Computed values

Ba2MnSi2O7Cl (P4bm) | r2SCAN+U | first-neighbor distance r(Si–O): 1.59 angstrom | first-neighbor distance r(Mn–O): 1.90 angstrom | first-neighbor distance r(Mn–Cl): 2.55 angstrom | first-neighbor distance r(Ba–O): 2.71 angstrom
GaZn₇Y₂ (P-4m2, No. 115) | r2SCAN | optical absorption per unit volume of a small spherical particle in water between 400 and 700 nm: 19 μm²/μm³ | optical absorption per unit volume of a small spherical particle in water between 700 and 1350 nm: 5.3 μm²/μm³
Ti3TaPd (C2/m) | r2SCAN | EFG Vzz (Ta): 2.29 ×10²¹ V/m² | asymmetry parameter η of the Ta EFG tensor: 0.97 | Ta quadrupolar coupling constant CQ (absolute value): 176 MHz | highest ν_NQR(Ta): 33.8 MHz | EFG Vzz (Pd): 8.43 ×10²¹ V/m² | asymmetry parameter η of the Pd EFG tensor: 0.78
Al₅Ba₅P (P-6m2, No. 187) | r2SCAN | Ba 5p orbital occupancy per atom: 5.9 | band center ε_5p − EF of occupied Ba states: -14.40 eV | Al 3p orbital occupancy per atom: 2.7 | P 3p orbital occupancy per atom: 4.8 | band center ε_3p − EF of occupied P states: -2.03 eV
MgPdCu2 (P4/mmm) | r2SCAN | Pd quadrupolar coupling constant CQ (absolute value): 90.7 MHz | highest ν_NQR(Pd): 27.2 MHz | EFG Vzz (Cu): 3.53 ×10²¹ V/m² | asymmetry parameter η of the Cu EFG tensor: 0.71 | Cu quadrupolar coupling constant CQ (absolute value): 18.8 MHz | highest ν_NQR(Cu): 10.2 MHz
Ir₃RuLa₂Si₄ (P-4m2, No. 115) | r2SCAN | unscreened plasma energy of the conduction electrons: 3.60 eV | lowest principal unscreened plasma frequency: 3.05 eV | energy of the lowest-lying plasmon: 16.26 eV | αs (opaque sample): 50 % | visible light transmission (VLT) through a 10 nm film: 32 % | bandwidth of hyperbolic dispersion: 0.00 eV
LaScAs₂O₈ (P-3m1, No. 164) | r2SCAN | mh* (ab plane): 5.4 m_0 | hole effective mass along c: 7.7 m_0
BiIn₅Mg₂ (Pbam, No. 55) | r2SCAN | maximum ρλ over the transport axes: 15.1 ×10⁻¹⁶ Ω m²
PtSr₄N (C2/c, No. 15) | r2SCAN (remark: metallic, and in good metals electrons carry most of the heat) | K/G: 2.01 | longitudinal sound velocity: 3.34 km s⁻¹ | shear sound velocity: 1.83 km s⁻¹ | Debye sound velocity vD: 2.04 km s⁻¹ | Debye temperature: 195 K | amorphous limit of the lattice thermal conductivity: 0.40 W m-1 K-1
Al₅Cu₅Ba₂ (Amm2, No. 38) | r2SCAN | imaginary part of the dielectric constant due to interband transitions at 0.5 eV: 76 | imaginary part of the dielectric constant due to interband transitions at 0.75 eV: 47 | imaginary part of the dielectric constant due to interband transitions at 1 eV: 33 | imaginary part of the dielectric constant due to interband transitions at 1.25 eV: 25 | imaginary part of the dielectric constant due to interband transitions at 1.5 eV: 26 | imaginary part of the dielectric constant due to interband transitions at 2 eV: 25
Sr3Mg4Ga4 (Immm) | r2SCAN | ħω_p: 3.20 eV | r.m.s. Fermi speed: 4.00 ×10⁵ m/s | ρ0λ product: 20.7 ×10⁻¹⁶ Ω m² | smallest intraband plasma frequency: 2.96 eV | largest intraband plasma frequency: 3.56 eV | ρ0λ along the best axis: 16.8 ×10⁻¹⁶ Ω m²
PdFeCa₂O₆ (C2/m, No. 12) | r2SCAN+U | N_3d(EF) of Ca in states/(eV·Ca atom): 0.042 | N_3d(EF) of Fe in states/(eV·Fe atom): 0.32 | N_4d(EF) of Pd in states/(eV·Pd atom): 0.67 | N_2p(EF) of O in states/(eV·O atom): 0.44